## AlFe2 (I4/mmm)
r2SCAN results
iron 3d occupation number per atom: 6.8
iron 3d band centre (filled states only, Fermi level at zero): -2.60 eV
aluminum 3p occupation number per atom: 2.6
aluminum 3p band centre (filled states only, Fermi level at zero): -3.89 eV

## YAuAl4Ge2 (R-3m)
r2SCAN results
yttrium 4d occupation number per atom: 2.0
yttrium 4d band centre (filled states only, Fermi level at zero): -3.08 eV
gold 5d occupation number per atom: 9.5
gold 5d band centre (filled states only, Fermi level at zero): -6.94 eV
aluminum 3p occupation number per atom: 2.1
aluminum 3p band centre (filled states only, Fermi level at zero): -4.60 eV

## As2InLiO7 (C2)
r2SCAN results
indium 5s occupation number per atom: 0.5
occupied In 5s band center relative to the valence band maximum: -5.33 eV
indium 5p occupation number per atom: 0.7
occupied In 5p band center relative to the valence band maximum: -3.59 eV
arsenic 4s occupation number per atom: 0.5
occupied As 4s band center relative to the valence band maximum: -8.34 eV

## BaBiVO5 (P-1)
r2SCAN results
barium 5p occupation number per atom: 5.9
occupied Ba 5p band center relative to the valence band maximum: -10.30 eV
bismuth 6s occupation number per atom: 1.7
occupied Bi 6s band center relative to the valence band maximum: -7.85 eV
bismuth 6p occupation number per atom: 1.4
occupied Bi 6p band center relative to the valence band maximum: -3.12 eV

## AlCu3Te4 (P-43m)
r2SCAN results
copper 3d occupation number per atom: 9.7
copper 3d band centre (filled states only, Fermi level at zero): -2.72 eV
aluminum 3p occupation number per atom: 2.1
tellurium 5s occupation number per atom: 1.8
tellurium 5s band centre (filled states only, Fermi level at zero): -11.22 eV
tellurium 5p occupation number per atom: 4.5

## CaMgPt2Sc (I-4m2)
r2SCAN results
scandium 3d occupation number per atom: 1.9
scandium 3d band centre (filled states only, Fermi level at zero): -2.42 eV
platinum 5d occupation number per atom: 9.3
platinum 5d band centre (filled states only, Fermi level at zero): -3.45 eV

## Ba6Y2Ti4O17 (P63/mmc)
r2SCAN results
barium 5p occupation number per atom: 5.9
occupied Ba 5p band center relative to the valence band maximum: -10.99 eV
yttrium 4d occupation number per atom: 1.3
occupied Y 4d band center relative to the valence band maximum: -2.82 eV
titanium 3d occupation number per atom: 2.1
occupied Ti 3d band center relative to the valence band maximum: -2.80 eV

## Mg6GaSi (Amm2)
r2SCAN results
gallium 4s occupation number per atom: 1.7
gallium 4s band centre (filled states only, Fermi level at zero): -6.34 eV
gallium 4p occupation number per atom: 3.8
gallium 4p band centre (filled states only, Fermi level at zero): -2.39 eV
silicon 3p occupation number per atom: 4.2
silicon 3p band centre (filled states only, Fermi level at zero): -2.76 eV

## BaSb2Zn (Pnma)
r²SCAN+rVV10 results
barium 5p occupation number per atom: 6.0
barium 5p band centre (filled states only, Fermi level at zero): -13.65 eV
zinc 3d occupation number per atom: 10
zinc 3d band centre (filled states only, Fermi level at zero): -7.66 eV
antimony 5s occupation number per atom: 1.8
antimony 5s band centre (filled states only, Fermi level at zero): -9.06 eV

## C14H10MnN6Ni (C2/m)
r²SCAN+rVV10 results
manganese 3d occupation number per atom: 5.2
occupied Mn 3d band center relative to the valence band maximum: -2.05 eV
nickel 3d occupation number per atom: 8.6
occupied Ni 3d band center relative to the valence band maximum: -2.82 eV
carbon 2p occupation number per atom: 2.6
occupied C 2p band center relative to the valence band maximum: -5.58 eV

## Fe6SnV5 (Immm)
r2SCAN results
tin 5p occupation number per atom: 3.4
tin 5p band centre (filled states only, Fermi level at zero): -4.14 eV

## Cu2S2Sr (I4_1/amd)
r2SCAN results
copper 3d occupation number per atom: 9.7
occupied Cu 3d band center relative to the valence band maximum: -1.44 eV
sulfur 3p occupation number per atom: 5.2
occupied S 3p band center relative to the valence band maximum: -3.02 eV

## CaGe2IrNi (I-4m2)
r2SCAN results
nickel 3d occupation number per atom: 8.9
nickel 3d band centre (filled states only, Fermi level at zero): -2.29 eV
iridium 5d occupation number per atom: 8.2
iridium 5d band centre (filled states only, Fermi level at zero): -3.35 eV
germanium 4s occupation number per atom: 1.5
germanium 4s band centre (filled states only, Fermi level at zero): -9.51 eV

## CuLaOTe (P4/nmm)
r2SCAN results
oxygen 2p occupation number per atom: 4.7
occupied O 2p band center relative to the valence band maximum: -4.08 eV
tellurium 5s occupation number per atom: 1.7
occupied Te 5s band center relative to the valence band maximum: -11.80 eV
tellurium 5p occupation number per atom: 4.8
occupied Te 5p band center relative to the valence band maximum: -3.36 eV

## CrGe2Ni9 (P4/mmm)
r2SCAN results
germanium 4p occupation number per atom: 3.1
germanium 4p band centre (filled states only, Fermi level at zero): -5.00 eV

## Br6KScSn (P-31c)
r²SCAN+rVV10 results
bromine 4p occupation number per atom: 5.5
occupied Br 4p band center relative to the valence band maximum: -2.18 eV